Au2 Bi1 Ga1 [R-3m, rhombohedral] by r2SCAN -> interband ε2 (0.5 eV) 58, interband ε2 (0.75 eV) 63, interband ε2 (1 eV) 60, interband ε2 (1.25 eV) 48, interband ε2 (1.5 eV) 30, interband ε2 (2 eV) 17
SnRuSe [P21/c] by r2SCAN -> interband ε2 (3 eV) 17, interband ε2 (5 eV) 10
Al1 Hf2 Mn2 [P4/mbm, tetragonal] by r2SCAN -> interband ε2 (0.5 eV) 50, interband ε2 (0.75 eV) 46, interband ε2 (1 eV) 30, interband ε2 (1.25 eV) 27, interband ε2 (1.5 eV) 30, interband ε2 (2 eV) 23
C2 Hf4 P1 Sb1 [P-6m2, hexagonal] by r2SCAN -> interband ε2 (3 eV) 11, interband ε2 (5 eV) 10
Cu3 Ga5 Y2 [Ibam, orthorhombic] by r2SCAN -> interband ε2 (3 eV) 14, interband ε2 (5 eV) 8.2
Ga1 Rh4 V1 Zn2 [P4/mmm, tetragonal] by r2SCAN -> interband ε2 (0.5 eV) 35, interband ε2 (0.75 eV) 27, interband ε2 (1 eV) 27, interband ε2 (1.25 eV) 25, interband ε2 (1.5 eV) 26, interband ε2 (2 eV) 31
Bi2 Pd1 Pt1 Sr1 [P2_1/m, monoclinic] by r2SCAN+rVV10 -> interband ε2 (3 eV) 11, interband ε2 (5 eV) 7.6
Rh1 Sn4 Y2 [Amm2, orthorhombic] by r2SCAN -> interband ε2 (3 eV) 16, interband ε2 (5 eV) 8.7